Calculated properties

| Crystal | Symmetry | Method | Density of states within about 0.2 eV of the Fermi level [states/eV per atom] |
|---|---|---|---|
| ordered Ag$_3$In$_{0.5}$Al$_{0.5}$ | R$\bar{3}$ | GGA-PBEsol | 0.235 |